[BEEF-vdW] RhPd₄Zn₅ in P4/mmm, tetragonal, (101) face, film 11.9 angstroms in thickness: N(E) within ~0.2 eV of EF = 0.328 states/eV per atom
[r²SCAN+rVV10] MgBeCd2Te4 in Cm: electron effective mass = 0.14 m0
[vdW-DF-cx] MgLaRhSi₂ in I4̄m2, tetragonal: N(E) within ~0.2 eV of EF = 0.426 states/eV per atom
[PBEsol] Pd₂NiF₈ in C2/m, monoclinic, (100) face, film 4.5 angstroms in thickness (remark: not the ground state): N(E) within ~0.2 eV of EF = 0.865 states/eV per atom, spin polarisation near the Fermi level = -27.76 %, maximum spin magnetic moment on a single atom = 0.612 μB
[PBEsol] MnFe₂Co₈Ni in Cmm2, orthorhombic, (010) face, film 10.5 angstroms in thickness: surface energy γ = 3.20 J/m^2
[r2SCAN] CuIn₂PSe₂ in I4̄m2, tetragonal, (100) face, film 8.2 angstroms in thickness: conduction band minimum below the vacuum level = 4.38 eV
[HSE06] Pd₇SnP₂Te₂ in I4/mmm, tetragonal, point defect Cl_Te, 1 of 4 replaced (remark: doubtful: the average over energy may be far from the value at the Fermi level itself, and can even change the other way): N(E) within ~0.4 eV of EF = 0.291 states/eV per atom
[PBEsol] TiTaAl₂C₄ in C2/m, monoclinic, (010) face, film 4.6 angstroms in thickness: N(E) within ~0.2 eV of EF = 0.496 states/eV per atom
[r²SCAN+SOC] VHf2TaC4 in R-3m, (11-20) surface, 7.9 Å film: theoretical energy gap = 0.00 eV
[vdW-DF2] Ta₅W₄Ru, (110) slab, ≈9 Å thick, Ru → Ni substitution at the outermost Ru sites: N(E) within ~0.2 eV of EF = 0.812 states/eV per atom
[HSEsol] Al₃AsSb₂ in P6₃mc, hexagonal: electron effective mass = 0.14 m0
[MACE-MPA-0 (machine-learned potential)] Ti₃Ta₄NbC₄ in P3m1, trigonal, point defect Zr_Nb, 1 of 4 replaced: energy of substitution = 0.00 eV
[r2SCAN] Zn₄HfSnO₈ in P2/m, monoclinic, point defect Hᵢ[0], 28-atom supercell, elemental reference states: defect formation energy = 0.79 eV
[PBEsol+SOC] MnGa₃ in P4₂/mnm, tetragonal: magnetic moment = 0.25 Bohr magnetons per atom
[r2SCAN] MnFe₂Al₃ in P4/mmm, tetragonal, (101) face, film 5.4 angstroms in thickness: surface energy γ = 1.94 J/m^2
[r²SCAN+SOC] CdCoO₂ in P4/mmm, tetragonal: N(E) within ~0.4 eV of EF = 0.357 states/eV per atom, maximum spin magnetic moment on a single atom = 2.681 μB, largest magnitude of the atomic orbital moment μL = 0.030 μB
[HSEsol] Ti2SbTe2 in R-3m: theoretical energy gap = 0.00 eV
[MVS] V₂Al₃ in P4₁32, cubic: N(E) within ~0.4 eV of EF = 0.743 states/eV per atom
[HSE06] GeSi₅ in P2₁/m, monoclinic, (010) face, H-capped slab of thickness 3.9 Å: slab thickness between the outermost non-H nuclei = 1.928 Å, minimum pair distance r_min (H atoms omitted) = 2.339 Å
[HSE06] Sc₁₀Ga₃Bi₃ in P6̄2m, hexagonal, point defect Vac_Bi[0], 32 atoms per supercell: N(E) within ~0.4 eV of EF = 0.544 states/eV per atom
[r²SCAN+rVV10] Hf₃Zr₂C₄N in R3̄m, rhombohedral, point defect O_N, 1 of 4 replaced: energy of substitution = -1.80 eV
[PET-OMat-S+D3(BJ) (machine-learned potential)] chalcopyrite silver indium selenide, point defect Na_Ag, 1 of 8 replaced: energy of substitution = -1.60 eV
[r2SCAN] MgCdZn3Te5 in Imm2, (100) surface, 4.4 Å film: conduction band minimum below the vacuum level = 3.09 eV
[MACE-MPA-0 (machine-learned potential)] Cu4Cd2HfSnS8 in Amm2: Voigt–Reuss–Hill shear modulus = 19.75 GPa, E_Hill = 53.58 GPa, highest zone-center phonon frequency of the computed cell = 358.6 cm⁻¹, mixing energy relative to Cu₂CdSnS₄ and Cu₂CdHfS₄ in the I4̄2m structure = -3.143 meV atom⁻¹, Hill-averaged Poisson ratio = 0.357, polycrystalline longitudinal sound velocity = 4.238 km s⁻¹